Computed values

transition-state theory on r2SCAN+rVV10 (no better than guessing on published processes) gives the initial uptake of tricarbonyl(cycloheptatriene)molybdenum after the inhibitor pyridine (100 Pa; a layer with a one-molecule gap in each cell wherever it stays) on clean Mo(110) vs. a-Si₃N₄ bearing 4.3 NH₂/nm² and 4.3 NH/nm² (precursor at 10 Pa) (remark: this method missed its lab check on sticking probabilities; first steps on ideal surfaces, not a film's selectivity; one patch of a glass that a learned potential made; the slab has a lower form; this approach missed its lab check on selectivity; uptake on Mo(110) is rough) a log10 of the uptake rate on Mo(110) over that on Si3N4 (150 °C) of -0.4, a log10 of the uptake rate on Mo(110) over that on Si3N4 (250 °C) of -0.7 and a log10 of the uptake rate on Mo(110) over that on Si3N4 (350 °C) of -0.8.